Q: What does Boltzmann equation in r²SCAN give for Be1 Cd3 S4 (I-42m)?
A: The off-diagonal share of the lattice thermal conductivity at 300 K from r2SCAN Boltzmann transport is 1.41 %, the max-to-min anisotropy ratio of the phonon thermal conductivity at 300 K from r²SCAN BTE calculations is 1.14, the lattice thermal conductivity along the least conductive direction at 300 K (BTE, r2SCAN) is 5.89 W/mK, the mean relative phonon linewidth at 300 K (BTE, r2SCAN) is 1.29 % and the average lattice thermal conductivity at 300 K (r2SCAN) is 6.4 W/mK.